[r2SCAN+rVV10] α-cristobalite SiO2(101) with 4.9 single silanols per nm², O atom (in C4H10AlO3; bonded to H and O; donating an H bond to O) of the adsorbed product of the step O-AlEt2* + O3 → O-AlEt(CH2CH2-OOOH)* (earlier: AlEt3 monomer binds at O-H and loses Et as C2H6), coverage 0.61 per nm² (remark: the product may have lower forms): r(O-H) = 0.98 Å, d(O–O) = 1.43 Å, H···O hydrogen-bond length (as donor) = 2.01 Å, vertical position with respect to the top non-H surface atom prior to adsorption = 0.4 Å
[r2SCAN+rVV10] ZnO(0001) (wurtzite, hydroxylated, 5.6 bridging OH/nm²), surface O atom (bonded to H and 3 Zn; 0.1 Å above the adsorbate-free surface's top heavy atom) beside intact adsorbed iPrOH, surface coverage 0.92 nm⁻² (remark: the slab has an unscreened polarization field; at best metastable, as a reacted form is lower; a bond of the surface opens): r(O-H) = 0.96 Å, shortest O–Zn bond length = 2.12 Å, maximum O–Zn bond length = 2.18 Å